Q: What does HSE06+SOC give for hole transport in LiSrTa2O6(OH) (Ama2)?
A: The S at carrier concentration 1e+18 cm⁻³ and T = 900 K is 822 uV/K, the S at carrier concentration 1e+19 cm⁻³ and T = 900 K is 624 uV/K, the S at carrier concentration 1e+20 cm⁻³ and T = 900 K is 427 uV/K and the S at carrier concentration 1e+21 cm⁻³ and T = 900 K is 237 uV/K.

Q: What does r2SCAN+SOC give for electron carriers in AlF3 (Im-3)?
A: The S at carrier concentration 1e+18 cm⁻³ and T = 900 K is -560 uV/K, the S at carrier concentration 1e+19 cm⁻³ and T = 900 K is -363 uV/K and the S at carrier concentration 1e+20 cm⁻³ and T = 900 K is -177 uV/K.

Task: estimate the r2SCAN+SOC result for hole transport in defect chalcopyrite ZnGa2S4.
Answer: S at carrier concentration 1e+18 cm⁻³ and T = 900 K 794 uV/K, S at carrier concentration 1e+19 cm⁻³ and T = 900 K 595 uV/K, S at carrier concentration 1e+20 cm⁻³ and T = 900 K 398 uV/K and S at carrier concentration 1e+21 cm⁻³ and T = 900 K 206 uV/K

Task: estimate the HSE06+SOC result for electron carriers in La3SnO6 (Cmc2_1).
Answer: S at carrier concentration 1e+18 cm⁻³ and T = 900 K 2 uV/K, S at carrier concentration 1e+19 cm⁻³ and T = 900 K 1 uV/K, S at carrier concentration 1e+20 cm⁻³ and T = 900 K 0 uV/K and S at carrier concentration 1e+21 cm⁻³ and T = 900 K 6 uV/K

Q: What does HSE06+SOC give for hole transport in SrZrGeO5 (C2/c)?
A: The S at carrier concentration 1e+18 cm⁻³ and T = 900 K is 788 uV/K, the S at carrier concentration 1e+19 cm⁻³ and T = 900 K is 590 uV/K, the S at carrier concentration 1e+20 cm⁻³ and T = 900 K is 391 uV/K and the S at carrier concentration 1e+21 cm⁻³ and T = 900 K is 194 uV/K.

Q: What does r2SCAN+SOC give for hole transport in KAgF4 (I4/mcm) (remark: The holes are so heavy that they may hop rather than move in bands, which the calculation assumes)?
A: The S at carrier concentration 1e+18 cm⁻³ and T = 900 K is 858 uV/K, the S at carrier concentration 1e+19 cm⁻³ and T = 900 K is 660 uV/K, the S at carrier concentration 1e+20 cm⁻³ and T = 900 K is 462 uV/K and the S at carrier concentration 1e+21 cm⁻³ and T = 900 K is 262 uV/K.

Task: estimate the r2SCAN+SOC result for electron carriers in BN (P-6m2).
Answer: S at carrier concentration 1e+18 cm⁻³ and T = 900 K -801 uV/K, S at carrier concentration 1e+19 cm⁻³ and T = 900 K -603 uV/K, S at carrier concentration 1e+20 cm⁻³ and T = 900 K -406 uV/K and S at carrier concentration 1e+21 cm⁻³ and T = 900 K -215 uV/K

Task: estimate the HSE06+SOC result for electron carriers in Cu3NbSe3S (R3m).
Answer: S at carrier concentration 1e+18 cm⁻³ and T = 900 K -738 uV/K, S at carrier concentration 1e+19 cm⁻³ and T = 900 K -539 uV/K, S at carrier concentration 1e+20 cm⁻³ and T = 900 K -342 uV/K and S at carrier concentration 1e+21 cm⁻³ and T = 900 K -151 uV/K

Q: What does HSE06+SOC give for electron carriers in LiBa4CuO4(CO3)2 (I-42m)?
A: The S at carrier concentration 1e+18 cm⁻³ and T = 900 K is -713 uV/K, the S at carrier concentration 1e+19 cm⁻³ and T = 900 K is -515 uV/K, the S at carrier concentration 1e+20 cm⁻³ and T = 900 K is -316 uV/K and the S at carrier concentration 1e+21 cm⁻³ and T = 900 K is -120 uV/K.

Q: What does r2SCAN+SOC give for hole transport in Rb2Sn2O3 (R-3m)?
A: The S at carrier concentration 1e+18 cm⁻³ and T = 900 K is 476 uV/K, the S at carrier concentration 1e+19 cm⁻³ and T = 900 K is 282 uV/K and the S at carrier concentration 1e+20 cm⁻³ and T = 900 K is 120 uV/K.

Task: estimate the r2SCAN+SOC result for electron carriers in Zr(PO4)F (C2/c).
Answer: S at carrier concentration 1e+18 cm⁻³ and T = 900 K -784 uV/K, S at carrier concentration 1e+19 cm⁻³ and T = 900 K -585 uV/K, S at carrier concentration 1e+20 cm⁻³ and T = 900 K -387 uV/K and S at carrier concentration 1e+21 cm⁻³ and T = 900 K -192 uV/K

Task: estimate the r2SCAN+SOC result for electron carriers in Sr2CaP2 (Cmc2_1).
Answer: S at carrier concentration 1e+18 cm⁻³ and T = 900 K -592 uV/K, S at carrier concentration 1e+19 cm⁻³ and T = 900 K -396 uV/K, S at carrier concentration 1e+20 cm⁻³ and T = 900 K -219 uV/K and S at carrier concentration 1e+21 cm⁻³ and T = 900 K -104 uV/K

Q: What does r2SCAN+SOC give for electron carriers in BaY2O4 (Cmcm)?
A: The S at carrier concentration 1e+18 cm⁻³ and T = 900 K is -585 uV/K, the S at carrier concentration 1e+19 cm⁻³ and T = 900 K is -387 uV/K, the S at carrier concentration 1e+20 cm⁻³ and T = 900 K is -198 uV/K and the S at carrier concentration 1e+21 cm⁻³ and T = 900 K is -61 uV/K.

Q: What does HSE06+SOC give for electron carriers in Ca2Bi2Se5 (P-3m1)?
A: The S at carrier concentration 1e+18 cm⁻³ and T = 900 K is -405 uV/K, the S at carrier concentration 1e+19 cm⁻³ and T = 900 K is -324 uV/K and the S at carrier concentration 1e+20 cm⁻³ and T = 900 K is -162 uV/K.

Q: What does HSE06+SOC give for electron carriers in CaSn2O4 (Imma)?
A: The S at carrier concentration 1e+18 cm⁻³ and T = 900 K is -662 uV/K, the S at carrier concentration 1e+19 cm⁻³ and T = 900 K is -465 uV/K, the S at carrier concentration 1e+20 cm⁻³ and T = 900 K is -277 uV/K and the S at carrier concentration 1e+21 cm⁻³ and T = 900 K is -111 uV/K.

Task: estimate the HSE06+SOC result for electron carriers in AuAlTe2 (Ibam).
Answer: S at carrier concentration 1e+18 cm⁻³ and T = 900 K -459 uV/K, S at carrier concentration 1e+19 cm⁻³ and T = 900 K -266 uV/K and S at carrier concentration 1e+20 cm⁻³ and T = 900 K -110 uV/K

Q: What does HSE06+SOC give for holes in Sr2AgCuSe2F2 (P-4m2)?
A: The S at carrier concentration 1e+18 cm⁻³ and T = 900 K is 708 uV/K, the S at carrier concentration 1e+19 cm⁻³ and T = 900 K is 510 uV/K, the S at carrier concentration 1e+20 cm⁻³ and T = 900 K is 315 uV/K and the S at carrier concentration 1e+21 cm⁻³ and T = 900 K is 138 uV/K.

Q: What does r2SCAN+SOC give for holes in AgCoS2 (R-3m) (remark: The undoped crystal's own electrons and holes change the coefficient by 10 μV/K or more up to 10¹⁹ per cm³ at 600 K and up to 10²⁰ at 900 K, and the second set's often at heavier doping and lower temperature too. Those values, of which some even have their sign reversed, hang on the gap, and on giving electrons and holes the same relaxation time. r2SCAN usually makes a gap too narrow. HSE06 gives these bands a gap of 1.23 eV)?
A: The S at carrier concentration 1e+18 cm⁻³ and T = 900 K is -298 uV/K, the S at carrier concentration 1e+19 cm⁻³ and T = 900 K is -154 uV/K, the S at carrier concentration 1e+20 cm⁻³ and T = 900 K is 332 uV/K and the S at carrier concentration 1e+21 cm⁻³ and T = 900 K is 191 uV/K.

Task: estimate the r2SCAN+SOC result for electron carriers in LiCdBO3 (P-6).
Answer: S at carrier concentration 1e+18 cm⁻³ and T = 900 K -546 uV/K, S at carrier concentration 1e+19 cm⁻³ and T = 900 K -349 uV/K and S at carrier concentration 1e+20 cm⁻³ and T = 900 K -166 uV/K

Q: What does HSE06+SOC give for electrons in Mg4ZrN4 (P-1)?
A: The S at carrier concentration 1e+18 cm⁻³ and T = 900 K is -511 uV/K, the S at carrier concentration 1e+19 cm⁻³ and T = 900 K is -315 uV/K and the S at carrier concentration 1e+20 cm⁻³ and T = 900 K is -139 uV/K.

Q: What does HSE06+SOC give for electron carriers in BaAg2SnSe4 (I222)?
A: The S at carrier concentration 1e+18 cm⁻³ and T = 900 K is -492 uV/K, the S at carrier concentration 1e+19 cm⁻³ and T = 900 K is -314 uV/K, the S at carrier concentration 1e+20 cm⁻³ and T = 900 K is -161 uV/K and the S at carrier concentration 1e+21 cm⁻³ and T = 900 K is -82 uV/K.

Task: estimate the r2SCAN+SOC result for electron carriers in YSe2 (P2_1/c) (remark: The undoped crystal's own electrons and holes change the coefficient by 10 μV/K or more up to 10¹⁸ per cm³ at 300 K, up to 10¹⁹ at 600 K and up to 10²⁰ at 900 K, and the second set's often at heavier doping and lower temperature too. Those values, of which some even have their sign reversed, hang on the gap, and on giving electrons and holes the same relaxation time. r2SCAN usually makes a gap too narrow. HSE06 gives these bands a gap of 0.54 eV).
Answer: S at carrier concentration 1e+18 cm⁻³ and T = 900 K 183 uV/K, S at carrier concentration 1e+19 cm⁻³ and T = 900 K 105 uV/K, S at carrier concentration 1e+20 cm⁻³ and T = 900 K -130 uV/K and S at carrier concentration 1e+21 cm⁻³ and T = 900 K -99 uV/K

Task: estimate the r2SCAN+SOC result for electron carriers in Mg3BiN (Pm-3m) (remark: The undoped crystal's own electrons and holes change the coefficient by 10 μV/K or more up to 10¹⁸ per cm³ at 900 K, and the second set's often at heavier doping and lower temperature too. Those values hang on the gap, and on giving electrons and holes the same relaxation time. r2SCAN usually makes a gap too narrow. HSE06 gives these bands a gap of 0.80 eV).
Answer: S at carrier concentration 1e+18 cm⁻³ and T = 900 K -396 uV/K, S at carrier concentration 1e+19 cm⁻³ and T = 900 K -363 uV/K, S at carrier concentration 1e+20 cm⁻³ and T = 900 K -189 uV/K and S at carrier concentration 1e+21 cm⁻³ and T = 900 K -83 uV/K

Q: What does r2SCAN+SOC give for electrons in LaYCu2O4 (P-3m1)?
A: The S at carrier concentration 1e+18 cm⁻³ and T = 900 K is -738 uV/K, the S at carrier concentration 1e+19 cm⁻³ and T = 900 K is -540 uV/K, the S at carrier concentration 1e+20 cm⁻³ and T = 900 K is -342 uV/K and the S at carrier concentration 1e+21 cm⁻³ and T = 900 K is -153 uV/K.